bare Ru(0001), reaction MoOF4 → MoOF3* + F*, 1.01 nm² cell / RPBE//r²SCAN+rVV10 (remark: not checked against measurements) / adsorbed-product state energy with respect to the isolated reactants -0.52 eV
amorphous SiO2 with 4.1 OH per nm², reaction Ru(PhEt)(Et-chd) → Ru(PhEt)* + Et-chd (with further changes of bonds; Ru(PhEt)(Et-chd) = (1-ethyl-1,4-cyclohexadiene)(ethylbenzene)ruthenium), 1.45 nm² cell / ωB97M-V//r²SCAN+rVV10 (remark: not checked against measurements; one patch of a glass that a learned potential made; other bonds change too; the slab has a lower form) / reaction energy to the fully separated products, referenced to the separated reactants 0.62 eV
the reaction MoI4* + SiI3* → MoI3* + SiI4* on Si-terminated Mo3Si(110) / RPBE//rev-vdW-DF2 (remark: this method puts whole depositions too far uphill) / Δ_rE for separately adsorbed species -0.15 eV
B–N bond scission of BN* to B* + N* over Ir(211) / optB88-vdW//rev-vdW-DF2 (remark: not checked against measurements) / Δ_rE for separately adsorbed species 0.04 eV
amorphous Si3N4, surface groups: 4.3 NH2/nm² + 4.3 NH/nm², reaction N-H* + HfCp2Me2 → N-Hf(C5H5)2Me* + CH4 (HfCp2Me2 = bis(cyclopentadienyl)dimethylhafnium) at a full inhibitor layer of acetic acid (bound by AcOH + NH2* → C2H3O2* + NH3; 4.3 per nm²), A = 1.16 nm² per cell / HSE06-D3(BJ)//r²SCAN+rVV10 (remark: not checked against measurements; its edge-sharing tetrahedra may be unusually reactive; one patch of a glass that a learned potential made; the slab has a lower form) / adsorbed-product state energy with respect to the isolated reactants 0.84 eV / reaction energy to the fully separated products, referenced to the separated reactants -0.49 eV
Mo–NO bond cleavage in adsorbed Mo(NO), giving Mo* + NO*, on Mo(110) / RPBE//rev-vdW-DF2 (remark: this method puts whole depositions too far uphill; a ligand is bound by another atom than usual) / Δ_rE for separately adsorbed species -0.03 eV
bare Cu(111), reaction F* + H* → HF (ligand's removal by adsorbed hydrogen; following HF → F* + H*), 0.88 nm² cell / RPBE//r²SCAN+rVV10 (remark: not checked against measurements) / reaction energy including product desorption -0.17 eV / ΔE(ads. products), pre-desorption reaction energy -0.16 eV / ΔE_des of the gaseous product -0.01 eV
the reaction SiCl2N(CH3)2* → N(CH3)2* + SiCl2* on Si-terminated tetragonal WSi2(112) / r²SCAN+rVV10//rev-vdW-DF2 (remark: not checked against measurements) / Δ_rE for separately adsorbed species 0.21 eV
CH2CHCHCHO* dissociation to CH2CHCHCO* + H* at the (111) surface of rhodium / r²SCAN+rVV10//rev-vdW-DF2 (remark: not checked against measurements; the slab's lower magnetic state isn't used) / Δ_rE for separately adsorbed species -0.36 eV
amorphous HfO2 with 6.7 OH per nm², reaction [C4H4N]* + Hf(NMe2)4 → NMe2* + [C4H4N]Hf(NMe2)3 (Hf(NMe2)4 = tetrakis(dimethylamido)hafnium) at a full inhibitor layer of pyrrole (bound by pyrrole + OH* → C4H4N* + H2O; 3.3 per nm²), 1.19 nm² cell / ωB97M-V//r²SCAN+rVV10 (remark: not checked against measurements; in the adsorbed product the ligand only bridges to the surface; one patch of a glass that a learned potential made; other bonds change too) / adsorbed-product state energy with respect to the isolated reactants -0.85 eV
SiHF_ad → SiF_ad + H_ad on RhSi(011) (MnP-type, Si-terminated, axes b < a < c) / rev-vdW-DF2 (remark: not checked against measurements) / Δ_rE for separately adsorbed species 0.08 eV